First-principles data

| formula | case | functional | remark | common logarithm of the fraction of sites occupied by the intact molecule at equilibrium at 250 °C, disregarding reactions |
|---|---|---|---|---|
| amorphous HfO2 film surface with an areal OH density of 6.7/nm² | trichloro(cyclopentadienyl)hafnium adsorbed on a full inhibitor layer of acetic acid (bound by AcOH + OH* → C2H3O2* + H2O; 6.7 per nm²), lateral cell area 1.19 nm², under 10 Pa of gas | transition-state theory on optB88-vdW//r2SCAN+rVV10 | not checked against measurements; one patch of a glass that a learned potential made; with estimated vibrations | -5.0 |